Calculated properties

ωB97M-V/C-PCM//B3LYP-D4 predicts that F⁻ attack on a SiH2(GeH3)-GeH3 cluster representing SiGe with Si–Ge bond rupture in aqueous medium (cluster-continuum, 1 added explicit waters, etchant at 1 M, addition–elimination via an adduct) (remark: this method missed its lab check; with so few waters the barrier may be far off; ωB97M-V's barriers for Ge and SiGe are far above those from measured etch rates) has a Gibbs energy of activation at 25 °C taken as the largest increase from the reactants or any preceding minimum of 31.8 kJ mol⁻¹ and a lg(k/s⁻¹) per bond from Eyring theory at 25 °C and c(etchant) = 1 mol/L of 7.2.
LC-ωPBE-D3(BJ)/SMD//B3LYP-D4 gives aqueous Si-O scission with H3PO4 as the etching species (Si(OH)2F-OSi(OH)3 cluster for SiO2) (no further explicit waters, etchant at 1 mol/L, associative path) (remark: this method missed its lab check) a Gibbs energy of activation at 25 °C taken as the largest increase from the reactants or any preceding minimum of 56.9 kJ mol⁻¹ and a lg(k/s⁻¹) per bond from Eyring theory at 25 °C and c(etchant) = 1 mol/L of 2.8.
LC-ωPBE-D3(BJ)/SMD//B3LYP-D4 gives aqueous Sn-O scission with the HF/H3O⁺ pair as the etchant (Sn(OH)F2-OSn(OH)3 cluster for SnO2) (route starting with metal binding of the new group, in 1 M pre-associated etchant with 3 extra explicit solvent waters) (remark: this method missed its lab check; the metal has fewer neighbors than in many solids, so may react far more easily than its film; the metal may hold too few waters; ωB97M-V's barriers on metals are below measured ones; forms with a further bridge, which can be much lower, were left out) a Gibbs energy of activation at 25 °C taken as the largest increase from the reactants or any preceding minimum of 76.0 kJ mol⁻¹ and a log10(k_Eyring/s⁻¹) per bond at 25 °C with 1 mol/L pre-associated etchant of -0.5.
DLPNO-CCSD(T)/CBS//B3LYP-D4 plus ωB97M-V/SMD solvation gives the aqueous cleavage of the B-O bond of [B(OH)F2-OSiH3]⁻ (a cluster model of borosilicate glass) by HF with H3O⁺ (explicit solvation +3 H2O, 1 M etchant, components pre-bound, dissociative mechanism) (remark: this method missed its lab check) a Gibbs energy of activation at 25 °C taken as the largest increase from the reactants or any preceding minimum of 50.9 kJ mol⁻¹ and a log10(k_Eyring/s⁻¹) per bond at 25 °C with 1 mol/L pre-associated etchant of 3.9.
ωB97M-V/SMD//B3LYP-D4 predicts that the aqueous oxidation of the Si-Ge bond of SiH2(GeH3)-GeH3 (a cluster model of SiGe) by HO2⁻ (1 further explicit water, etchant at 1 mol/L, multistep oxidation) (remark: this method missed its lab check; with so few waters the barrier may be far off; ωB97M-V's barriers for Ge and SiGe are far above those from measured etch rates) has a Gibbs energy of activation at 25 °C taken as the largest increase from the reactants or any preceding minimum of 38.6 kJ mol⁻¹, a lg(k/s⁻¹) per bond from Eyring theory at 25 °C and c(etchant) = 1 mol/L of 6.0 and a per-bond log_10(k_TST/L mol⁻¹ s⁻¹) at 25 °C in the dilute limit of 6.0.
ωB97M-V/SMD//B3LYP-D4 predicts that Si–Si bond oxidation in SiF3-SiH2F (Si cluster model) by aqueous HO2⁻ (3 additional explicit water molecules, 1 M etchant, stepwise oxidation) (remark: this method missed its lab check) has a Gibbs energy of activation at 25 °C taken as the largest increase from the reactants or any preceding minimum of 47.1 kJ mol⁻¹ and a lg(k/s⁻¹) per bond from Eyring theory at 25 °C and c(etchant) = 1 mol/L of 4.5.
ωB97M-V/C-PCM//B3LYP-D4 gives the Zn(OH)(H2O)2-OSn(OH)3 + HF2⁻ reaction in water (Zn-O cleavage, cluster model of In, Ga, Zn or Sn oxide, e.g. IGZO, ITO) (alternative path (not the lowest found) with the incoming ligand adding to the metal first, 3 extra explicit waters, 1 M etchant) (remark: this method missed its lab check; the metal has fewer neighbors than in many solids, so may react far more easily than its film; the metal may hold too few waters; ωB97M-V's barriers on metals are below measured ones; forms with a further bridge, which can be much lower, were left out) a Gibbs energy of activation at 25 °C taken as the largest increase from the reactants or any preceding minimum of 40.8 kJ mol⁻¹.
ωB97M-V/C-PCM//B3LYP-D4 gives cleavage of the Si–O bond in Si(OSiH3)2(CH3)-OSiH3, a molecular model of low-k organosilicate glass, by aqueous HF + H3O⁺ (3 additional explicit water molecules, 1 M preassociated etchant, associative pathway) (remark: this method missed its lab check) a Gibbs energy of activation at 25 °C taken as the largest increase from the reactants or any preceding minimum of 100.0 kJ mol⁻¹ and a log10(k_Eyring/s⁻¹) per bond at 25 °C with 1 mol/L pre-associated etchant of -4.7.
PBE0-D3(BJ)/SMD//B3LYP-D4 gives the aqueous cleavage of the Si-Sb bond of SiH2(OH)-SbH2 (a cluster model of antimony-doped silicon) by HF with H3O⁺ (associative alternative to the most favorable pathway found, 1 M etchant as a preformed complex, 3 added explicit waters) (remark: this method missed its lab check) a Gibbs energy of activation at 25 °C taken as the largest increase from the reactants or any preceding minimum of 85.2 kJ mol⁻¹.
ωB97M-V/SMD//B3LYP-D4 predicts that Si-O bond breaking by acid hydrolysis (H3O⁺, aqueous) in the Si(OSiH3)F2-OSiH3 cluster model of SiO2 (no further explicit waters, etchant at 1 mol/L, associative path) (remark: this method missed its lab check; with so few waters the barrier may be far off) has a Gibbs energy of activation at 25 °C taken as the largest increase from the reactants or any preceding minimum of 102.4 kJ mol⁻¹, a lg(k/s⁻¹) per bond from Eyring theory at 25 °C and c(etchant) = 1 mol/L of -5.1 and a per-bond log_10(k_TST/L mol⁻¹ s⁻¹) at 25 °C in the dilute limit of -5.1.
r2SCAN-D4/SMD//B3LYP-D4 predicts that In-P bond breaking by acid hydrolysis (H3O⁺, aqueous) in the In(OH)2(H2O)-PH2 cluster model of InP (reactants plus 4 explicit H2O, etchant conc. 1 M, hydrolysis route) (remark: this method missed its lab check; the metal has fewer neighbors than in many solids, so may react far more easily than its film; the metal may hold too few waters; ωB97M-V's barriers on metals are below measured ones) has a Gibbs energy of activation at 25 °C taken as the largest increase from the reactants or any preceding minimum of 79.3 kJ mol⁻¹ and a lg(k/s⁻¹) per bond from Eyring theory at 25 °C and c(etchant) = 1 mol/L of -1.1.
ωB97M-V/SMD//B3LYP-D4 gives the aqueous-phase reaction of Si(OH)3-OH with F⁻ that breaks the Si–O bond (associative pathway, 6 additional explicit waters, etchant concentration 1 mol/L) (remark: this method missed its lab check) a Gibbs energy of activation at 25 °C taken as the largest increase from the reactants or any preceding minimum of 65.5 kJ mol⁻¹, a lg(k/s⁻¹) per bond from Eyring theory at 25 °C and c(etchant) = 1 mol/L of 1.3 and a per-bond log_10(k_TST/L mol⁻¹ s⁻¹) at 25 °C in the dilute limit of 1.3.
r2SCAN-D4/SMD//B3LYP-D4 predicts that the scission by aqueous OH⁻ of the Mo–N bond in a MoO2(OH)-NHMoO2OH cluster modeling the oxidized surface of molybdenum nitride (reactants plus 3 explicit H2O, etchant conc. 1 M, hydrolysis route) (remark: this method missed its lab check; the metal has fewer neighbors than in many solids, so may react far more easily than its film; the metal may hold too few waters; ωB97M-V's barriers on metals are below measured ones; forms with a further bridge, which can be much lower, were left out) has a Gibbs energy of activation at 25 °C taken as the largest increase from the reactants or any preceding minimum of 1.8 kJ mol⁻¹ and a lg(k/s⁻¹) per bond from Eyring theory at 25 °C and c(etchant) = 1 mol/L of 12.5.
ωB97M-V/SMD//B3LYP-D4 gives the aqueous cleavage of the Ti-O bond of Ti(OH)3-OTi(OH)3 (a cluster model of TiO2) by HF2⁻ (no further explicit waters, etchant at 1 mol/L, a path on which the metal first binds the new group) (remark: this method missed its lab check; the metal has fewer neighbors than in many solids, so may react far more easily than its film; the metal may hold too few waters; with so few waters the barrier may be far off; ωB97M-V's barriers on metals are below measured ones; forms with a further bridge, which can be much lower, were left out) a Gibbs energy of activation at 25 °C taken as the largest increase from the reactants or any preceding minimum of 44.4 kJ mol⁻¹ and a lg(k/s⁻¹) per bond from Eyring theory at 25 °C and c(etchant) = 1 mol/L of 5.0.
PBE0-D3(BJ)/SMD//B3LYP-D4 predicts that the aqueous cleavage of the Si-N bond of Si(OSi(OH)3)(OH)2-NHSiH3 (a cluster model of nitride with silica on it) by HF with HCl (3 additional explicit water molecules, 1 M preassociated etchant, associative pathway) (remark: this method missed its lab check; ωB97M-V's Si-N barriers are far below those from measured etch rates) has a Gibbs energy of activation at 25 °C taken as the largest increase from the reactants or any preceding minimum of 24.3 kJ mol⁻¹ and a log10(k_Eyring/s⁻¹) per bond at 25 °C with 1 mol/L pre-associated etchant of 8.5.
r2SCAN-D4/SMD//B3LYP-D4 gives the wet-etch step in which aqueous H2O2 breaks the Ti-O bond of the TiO2 cluster model Ti(OH)2F-OTi(OH)3 while keeping its own O-O bond (alternative path (not the lowest found) with the incoming ligand adding to the metal first, 3 extra explicit waters, 1 M etchant) (remark: this method missed its lab check; the metal has fewer neighbors than in many solids, so may react far more easily than its film; the metal may hold too few waters; ωB97M-V's barriers on metals are below measured ones; forms with a further bridge, which can be much lower, were left out) a Gibbs energy of activation at 25 °C taken as the largest increase from the reactants or any preceding minimum of 52.7 kJ mol⁻¹.